First-principles data

PBEsol gives the Ni4 Pt5 (110) surface [#139] (22.7 Å film) a net magnetization of 0.5 μB per atom. PBEsol+SOC gives the (010) surface of LiAg3Ru2O6 [C2/m] (4.4 Å film) a net magnetization of 0.1 μB per atom. PBEsol gives the Al2 Co3 Cu1 (110) surface [#99] (5.9 Å film) a net magnetization of 0.6 μB per atom. PBEsol gives the Co1 Ir4 (10-11) surface [#166] (9.3 Å film) a net magnetization of 0.3 μB per atom. HISS gives the Co3 Ni1 Pt4 (100) surface [#139] (9.4 Å film) a net magnetization of 1.2 μB per atom. r2SCAN+rVV10 predicts that the (100) surface of Mn3Co4Ga [I4/mmm] (4.0 Å film) has a net magnetization of 2.4 μB per atom. PBEsol gives Fe2 O3 Se2 Sm2 [#139] a net magnetization of 1.8 μB per atom. vdW-DF gives a two-dimensional (2D) nanosheet of Mn1 Se4 Ti1 [#12] (2 layers) a net magnetization of 0.5 μB per atom. HSE06 predicts that the F3 Ni1 (11-20) surface [#148] (12.0 Å film) has a net magnetization of 0.2 μB per atom. WC gives the (010) surface of CoCu3 [C2/m] (4.9 Å film) a net magnetization of 0.4 μB per atom. PBEsol predicts that the Mg1 Ni1 Tb1 (110) surface [#63] (10.4 Å film) has a net magnetization of 2.0 μB per atom. r²SCAN gives the Al4 Co3 Ni2 Ru3 (100) surface [#10] (12.1 Å film) a net magnetization of 0.4 μB per atom. optB88-vdW+U predicts that Ba2 Mn1 S6 U1 [#225] has a net magnetization of 0.5 μB per atom. HISS predicts that the hexagonal Gd2O3 (11-20) surface [#164] (5.6 Å film) has a net magnetization of 2.8 μB per atom. r²SCAN gives Ir1 O7 Y3 [#20] (remark: not the ground state) a net magnetization of 0.2 μB per atom. PBEsol+SOC gives the Ge2 Ho1 Ni2 (100) surface [#139] (4.0 Å film) (remark: not the ground state) a net magnetization of 0.7 μB per atom.